According to B3LYP, tellurobismuthite (Bi2Te3) (remark: it relaxed far from the starting structure; of the electrons alone, at long wavelengths) has a refractive index of 3.38 and a birefringence of 2.22. In the lab, it shows a refractive index of 9.2.

At the DD-r2SCANH with spin-orbit coupling level, BaSnS2 (P21/c) (geometry optimized at the r²SCAN+rVV10 level) shows a calculated band gap of 2.7 eV. Experiment gives it a band gap of 2.4 eV (monoclinic).